Task: estimate the DFT-LDA result for hexagonal caesium magnesium chloride [No. 194].
Answer: volume per atom 24.9 Å³ per atom

Task: estimate the r2SCAN meta-GGA result for Sc2Ni2Sn [Cmmm].
Answer: calculated electronic band gap 0.00 eV